DFT results

Calculations on cubic zirconium germanide ZrGe (space group Fm-3m) with DFT-PBEsol yield a formation energy of -0.81 eV per atom.
Calculations on tetragonal LaIrSiN (space group P4/nmm) with HSEsol yield a calculated energy band gap of 0.00 eV.